| Formula | Symmetry | System | experiment | Method | Remark | Result |
|---|---|---|---|---|---|---|
| MgAgCl3 | R-3 | neutral missing silver atom (VAg), 40-atom cell | - | r²SCAN+D4 | - | calculated widest gap near the Fermi level 3.648 eV; calculated gap between filled and empty levels 0.000 eV |
| nickel orthosilicate spinel | - | iron-on-nickel substitution (FeNi), 1 in 8 | - | BLYP | doubtful | calculated widest gap near the Fermi level 0.871 eV |
| Al8P3As2Sb3 | Cm | germanium-on-arsenic substitution (GeAs) (site 1 of 2), 1 in 4 | - | hybrid DFT (HSE06) | - | calculated widest gap near the Fermi level 1.122 eV; calculated gap between filled and empty levels 0.000 eV |
| Cd4Hg3Se2Te5 | P1 | neutral missing cadmium atom (VCd) (site 4 of 4), 28-atom cell | - | r²SCAN+D4 | - | calculated widest gap near the Fermi level 0.402 eV; calculated gap between filled and empty levels 0.000 eV |
| sodium metathioborate | R-3c | - | - | DFT (PBEsol) | - | calculated widest gap near the Fermi level 2.366 eV; calculated gap between filled and empty levels 2.366 eV |
| 2H-zinc selenide | - | antimony-on-selenium substitution (SbSe), 1 in 18 | undoped ZnSe (wurtzite, P63mc): band gap 2.8 eV (300 K, direct) | hybrid DFT (HSE06) | - | calculated widest gap near the Fermi level 1.347 eV; largest spin moment on one atom 0.360 μB |
| 1T-tin diselenide | - | lead-on-tin substitution (PbSn), 1 in 9 | SnSe2 (P-3m1): band gap 1.03 eV (n-type) | hybrid DFT (HSE06) | - | calculated widest gap near the Fermi level 0.586 eV; calculated gap between filled and empty levels 0.586 eV |
| BaVF6 | R-3m | - | - | DFT (PBEsol) | - | calculated widest gap near the Fermi level 3.222 eV; calculated gap between filled and empty levels 0.000 eV |
| tetragonal BaTiO3 | P4mm | Sr substituting for Ba, 1 in 8 | undoped BaTiO3 (tetragonal, P4mm): band gap 3.3 eV | r²SCAN+SOC | - | calculated widest gap near the Fermi level 2.236 eV; calculated gap between filled and empty levels 2.236 eV |
| Zn6SeTe5 | Pm | neutral missing tellurium atom (VTe) (site 4 of 5), 24-atom cell | - | HSEsol | - | calculated widest gap near the Fermi level 1.157 eV; calculated gap between filled and empty levels 1.157 eV |
| delafossite cuprous aluminate | R-3m | palladium-on-copper substitution (PdCu), 1 in 16 | - | MS1 | - | calculated widest gap near the Fermi level 1.254 eV; calculated gap between filled and empty levels 0.271 eV |
| YScTl2Te4 | P2/m | neutral missing tellurium atom (VTe) (next to 1 Sc, 3 Tl and 2 Y), 32-atom cell | - | hybrid DFT (HSE06) | - | calculated widest gap near the Fermi level 0.807 eV; calculated gap between filled and empty levels 0.667 eV |
| LaAuS2 | Pbcm | arsenic-on-sulfur substitution (AsS) (5-fold site), 1 in 16 | - | hybrid DFT (HSE06) | doubtful: a hybrid seldom loses a moment, so this one has probably kept a false state from its start | calculated widest gap near the Fermi level 1.167 eV; calculated gap between filled and empty levels 0.000 eV; net spin moment of the cell 0.000 μB; largest spin moment on one atom 0.000 μB |
| Rb3KZn2Ge2 | Pm | - | - | DFT (PBEsol) | - | calculated widest gap near the Fermi level 0.397 eV; calculated gap between filled and empty levels 0.397 eV |
| MgV2ZrO6 | R3 | - | - | HSEsol | doubtful | calculated widest gap near the Fermi level 2.049 eV |
| ramsdellite titanium dioxide | - | - | TiO2 (phase not stated): band gap 3.0 eV (298 K) | DD-r²SCANH | - | calculated widest gap near the Fermi level 4.494 eV; calculated gap between filled and empty levels 4.494 eV |